Simulation summary

Task: estimate the DFT (r2SCAN) result for an In atom (with a share of the trapped electrons; neighbours O at 2.12, 2.14, 2.20 and 2.27 Å; nearest metal In at 2.78 Å; 6.19 Å from the defect) at interstitial H (charge -1; as a hydroxyl; nearest metals Ga at 2.3 Å, Ga at 2.5 Å, Ga at 2.5 Å, Ga at 2.6 Å and In at 3.0 Å) in non-crystalline In-Ga oxide of metal composition In:Ga = 1:2 (remark: a learned potential made the glass; metals trap two of the electrons, and in HSE06 such forms are almost never as stable as charge +1; includes a lasting rearrangement of the glass).
Answer: change in s-orbital occupation in the atomic sphere relative to the same atom in the defect-free structure 0.14

Q: What does DFT (r2SCAN) give for a Ga atom (with a share of the trapped electrons; neighbours O at 1.87, 1.92 and 2.12 Å; nearest metal Ga at 2.59 Å; 4.32 Å from the defect) at interstitial H (charge -1; as a hydroxyl; nearest metals Zn at 2.2 Å, Zn at 2.4 Å, Ga at 2.5 Å, Ga at 3.0 Å and Ga at 3.0 Å) in non-crystalline Ga-Zn oxide of metal composition Ga:Zn = 1:1 (remark: a learned potential made the glass; metals trap two of the electrons; includes a lasting rearrangement of the glass)?
A: The change in s-orbital occupation in the atomic sphere relative to the same atom in the defect-free structure is 0.11.

Task: estimate the DFT (r2SCAN) result for an In atom (with a share of the trapped electrons; neighbours O at 2.18, 2.22 and 2.24 Å; H at 2.45 Å; nearest metal Zn at 2.98 Å; 1.72 Å from the defect) at an O vacancy holding one H (charge -1; as H on metal; the missing O was bonded to 2 In and 1 Zn; nearest metals In at 1.7 Å, Zn at 1.8 Å, In at 2.6 Å, Zn at 2.8 Å and In at 3.0 Å) in amorphous In-Zn oxide (In:Zn = 1:5) (remark: a learned potential made the glass; it may ionize in a larger cell; metals trap two of the electrons, and in HSE06 such forms are almost never as stable as charge +1).
Answer: change in s-orbital occupation in the atomic sphere relative to the same atom in the defect-free structure 0.18

Q: What does DFT (r2SCAN) give for an In atom (with a share of the trapped electrons; neighbours O at 2.14, 2.15, 2.16 and 2.25 Å; nearest metal Zn at 2.55 Å; 2.93 Å from the defect) at interstitial H (charge -1; as a hydroxyl; nearest metals Ga at 2.5 Å, In at 2.7 Å, Ga at 2.7 Å, In at 2.9 Å and Ga at 3.1 Å) in amorphous InGaZnO_x (In/Ga/Zn molar ratio 3/1/1) (remark: a learned potential made the glass; it may ionize in a larger cell; metals trap two of the electrons, and in HSE06 such forms are almost never as stable as charge +1; includes a lasting rearrangement of the glass)?
A: The change in s-orbital occupation in the atomic sphere relative to the same atom in the defect-free structure is 0.13.

Q: What does DFT (r2SCAN) give for a Ga atom (with a share of the trapped electrons; neighbours O at 1.90, 1.90 and 1.95 Å; nearest metal Ga at 2.56 Å; 1.46 Å from the defect) at an O vacancy with one H 2.9 Å away (charge -1; as H on metal; the missing O was bonded to 3 Ga; the metals nearest to the vacant site are Ga at 1.5 Å, Ga at 1.6 Å, Ga at 2.1 Å, Ga at 3.1 Å and Ga at 3.5 Å) in non-crystalline Ga-Zn oxide of metal composition Ga:Zn = 5:1 (remark: a learned potential made the glass; metals trap two of the electrons)?
A: The change in s-orbital occupation in the atomic sphere relative to the same atom in the defect-free structure is 0.09.

Q: What does DFT (r2SCAN) give for an In atom (with a share of the trapped electrons; neighbours O at 2.06, 2.16, 2.18 and 2.43 Å; nearest metal In at 2.85 Å; 2.09 Å from the defect) at an O vacancy holding one H (charge -1; as H on metal; the missing O was bonded to 3 In and 1 Zn; nearest metals In at 2.1 Å, In at 2.1 Å, Zn at 2.2 Å, In at 2.6 Å and Zn at 3.7 Å) in amorphous In-Ga-Zn oxide (In:Ga:Zn = 10:1:1) (remark: a learned potential made the glass; it may ionize in a larger cell; metals trap two of the electrons, and in HSE06 such forms are almost never as stable as charge +1)?
A: The change in s-orbital occupation in the atomic sphere relative to the same atom in the defect-free structure is 0.07.

Task: estimate the DFT (r2SCAN) result for a Ga atom (with a share of the trapped electrons; neighbours O at 1.86, 1.90 and 1.92 Å; nearest metal Ga at 2.55 Å; 1.46 Å from the defect) at an O vacancy (charge 0; the missing O was bonded to 2 Ga and 1 Zn; nearest metals Ga at 1.5 Å, Ga at 1.5 Å, Zn at 2.1 Å, Zn at 3.0 Å and Zn at 3.4 Å) in non-crystalline Ga-Zn oxide of metal composition Ga:Zn = 1:5 (remark: a learned potential made the glass).
Answer: change in s-orbital occupation in the atomic sphere relative to the same atom in the defect-free structure 0.07

Q: What does DFT (r2SCAN) give for an In atom (with a share of the trapped electrons; neighbours O at 2.15, 2.18, 2.24, 2.27 and 2.30 Å; nearest metal In at 2.86 Å; 3.89 Å from the defect) at interstitial H (charge -1; as a hydroxyl; nearest metals Zn at 2.4 Å, In at 2.6 Å, In at 2.7 Å, In at 3.0 Å and In at 3.3 Å) in amorphous InGaZnO_x (In/Ga/Zn molar ratio 4/1/1) (remark: a learned potential made the glass; metals trap two of the electrons, and in HSE06 such forms are almost never as stable as charge +1; includes a lasting rearrangement of the glass)?
A: The change in s-orbital occupation in the atomic sphere relative to the same atom in the defect-free structure is 0.05.

Q: What does DFT (r2SCAN) give for an In atom (with a share of the trapped electrons; neighbours O at 2.15, 2.18, 2.19 and 2.32 Å; nearest metal In at 2.88 Å; 2.01 Å from the defect) at an O vacancy (charge 0; the missing O was bonded to 3 In; nearest metals In at 1.8 Å, In at 2.0 Å, In at 2.6 Å, In at 3.5 Å and In at 3.8 Å) in In₂O₃ in the amorphous state (remark: a learned potential made the glass; the structure isn't a minimum in HSE06)?
A: The change in s-orbital occupation in the atomic sphere relative to the same atom in the defect-free structure is 0.09.

Q: What does DFT (r2SCAN) give for an In atom (with a share of the trapped electrons; neighbours O at 2.11, 2.11, 2.14 and 2.18 Å; nearest metal Zn at 2.91 Å; 4.38 Å from the defect) at interstitial H (charge -1; as a hydroxyl; nearest metals Zn at 2.5 Å, Zn at 2.7 Å, In at 2.8 Å, In at 2.8 Å and In at 2.9 Å) in non-crystalline In-Zn oxide of metal composition In:Zn = 5:1 (remark: a learned potential made the glass; it may ionize in a larger cell; metals trap two of the electrons, and in HSE06 such forms are almost never as stable as charge +1)?
A: The change in s-orbital occupation in the atomic sphere relative to the same atom in the defect-free structure is 0.10.

Q: What does DFT (r2SCAN) give for an In atom (with a share of the trapped electrons; neighbours O at 2.09, 2.24 and 2.26 Å; nearest metal Zn at 2.54 Å; 1.81 Å from the defect) at an O vacancy (charge 0; the missing O was bonded to 2 In, 1 Ga and 1 Zn; nearest metals Zn at 1.4 Å, In at 1.8 Å, In at 2.3 Å, Ga at 2.7 Å and Ga at 3.8 Å) in amorphous InGaZnO_x (In/Ga/Zn molar ratio 2/3/1) (remark: a learned potential made the glass)?
A: The change in s-orbital occupation in the atomic sphere relative to the same atom in the defect-free structure is 0.21.

Q: What does DFT (r2SCAN) give for an In atom (with a share of the trapped electrons; neighbours O at 2.15, 2.22, 2.23 and 2.55 Å; nearest metal In at 3.05 Å; 1.82 Å from the defect) at an O vacancy with one H 4.3 Å away (charge -1; as H on metal; the missing O was bonded to 2 In and 1 Ga; the metals nearest to the vacant site are In at 1.8 Å, In at 2.0 Å, In at 2.2 Å, In at 2.3 Å and In at 3.8 Å) in non-crystalline In-Ga oxide of metal composition In:Ga = 2:1 (remark: a learned potential made the glass; it may ionize in a larger cell; metals trap two of the electrons, and in HSE06 such forms are almost never as stable as charge +1)?
A: The change in s-orbital occupation in the atomic sphere relative to the same atom in the defect-free structure is 0.16.